Calculations on SrCuGe3 [I4mm] with r2SCAN+rVV10 yield an elongation of the Wulff shape of 1.14, a flatness of the crystal's equilibrium form of 1, a fraction of the Wulff shape covered by the predominant {hkl} family of 46 %, an area-averaged γ of the equilibrium crystal shape (ECS) of 0.889 J m-2, a formation energy at a particle size of 5 nm of -0.225 eV per atom and a sphericity of the Wulff shape of 0.95. Calculations on monoclinic SrCa(O₂)₂ [C2] with r2SCAN+rVV10 yield an elongation of the Wulff shape of 1.01.